Compound, Symmetry, System, lab value, Theory, Result
HfVO₃, Pnma, -, -, Boltzmann equation in r2SCAN+U, "share of the lattice thermal conductivity that is tunnelling between modes at 300 K by the Boltzmann equation in r2SCAN+U 8.00 %; mean width of the phonons, as a share of their frequency, at 300 K by the Boltzmann equation in r2SCAN+U 3.10 %"
ZnTa₂O₆, P3̄, -, ZnTa2O6 (Pbcn): band gap 4.36 eV, HSE06, calculated band gap 5.02 eV
MnNi₂Al₃, P4/mmm, -, -, r2SCAN, density 5.64 g/cm³; energy above competing phases 8 meV/atom; cohesive energy 4.44 eV/atom; states at Fermi level 0.42 per eV per atom
HfNb₃, Fm3̄m, -, -, r2SCAN, density 10.05 g/cm³; energy above competing phases 81 meV/atom; cohesive energy 6.33 eV/atom; states at Fermi level 1.72 per eV per atom
Sc₂W₃O₁₂, P2₁3, -, -, r2SCAN, bulk modulus 44 GPa
B2 IrAl, Pm3̄m, spin-orbit: if heavy, -, "the Boltzmann equation for a metal (on r2SCAN's electron-phonon coupling, with PBEsol's spin-orbit correction)", "phonon-limited resistivity at 300 K in r2SCAN, with any correction for spin-orbit coupling 4.50 μΩ cm; phonon-limited resistivity at 300 K along the best direction in r2SCAN, with any correction for spin-orbit coupling 4.50 μΩ cm; ratio of the highest to the lowest resistivity by direction in r2SCAN, with any correction for spin-orbit coupling 1.00; mean free path of electrons at 300 K in r2SCAN, with any correction for spin-orbit coupling 95.0 nm; Drude lifetime of the electrons at 300 K 68.9 fs; resistivity at 300 K of a square wire 8 nm wide in r2SCAN, with any correction for spin-orbit coupling 42.1 μΩ cm"
LiCuO2, I4/m, -, -, r2SCAN+U, shear modulus 20 GPa; Young's modulus 53 GPa
Cs₂SrGeO₄, I4̄, -, -, DD-r2SCANH with spin-orbit coupling, calculated band gap 6.57 eV
Na₂Mg₂Al(PO₄)₃, Ibca, -, -, r2SCAN, volume 9.8 Å³ per atom
ZnO, P4₂/mnm, -, "ZnO (P63mc): linear thermal expansion coefficient 4 10⁻⁶/K (average coefficient); ZnO (zincite, P63mc): Grüneisen parameter 0.814 (298 K)", "r2SCAN, quasi-harmonic to first order", mean linear thermal expansion at 300 K by r2SCAN 3.4 10⁻⁶/K; mean linear thermal expansion from 300 to 1000 K by r2SCAN 4.8 10⁻⁶/K; mean Grüneisen parameter at 300 K by r2SCAN 0.49; thermal pressure coefficient at 300 K by r2SCAN 1.31 MPa/K
Ti₃Rh₅B₂, P4/mbm, -, -, r2SCAN, formation energy -0.75 eV per atom
Ir₃Sn₂Ge, P6̄2m, spin-orbit: if heavy, -, "the Boltzmann equation for a metal (r2SCAN, scaled by Ziman's formula, with PBEsol's spin-orbit correction)", "phonon-limited resistivity at 77 K by Ziman's formula in r2SCAN, with any correction for spin-orbit coupling 1.17 μΩ cm"
monoclinic double perovskite La₂MgHfO₆, -, temperature: 300, -, HSE06, lattice thermal conductivity in HSE06 at 300 K in the best direction 4.15 W/(m K); mean lattice thermal conductivity with one isotope of each element at 300 K by the Boltzmann equation in HSE06 3.77 W/(m K); share of the heat-carrying phonons' scattering that is by four-phonon collisions at 300 K by the Boltzmann equation in HSE06 6.0 %; free path beyond which half of the heat is carried at 300 K by the Boltzmann equation in HSE06 51.9 nm; lattice thermal conductivity along a at 300 K by the Boltzmann equation in HSE06 4.15 W/(m K); lattice thermal conductivity along b at 300 K by the Boltzmann equation in HSE06 3.27 W/(m K)
LiAgGe, P63/mmc, -, -, PBEsol, density 6.33 g/cm³; energy above competing phases 50 meV/atom; states at Fermi level 0.30 per eV per atom
ScGaAs₂, Pmc2₁, -, -, r2SCAN, density 4.33 g/cm³; energy above competing phases 326 meV/atom; cohesive energy 3.85 eV/atom
Os₂Ga₅Al, Cmm2, -, -, r2SCAN, net magnetic moment 0.00 μB per atom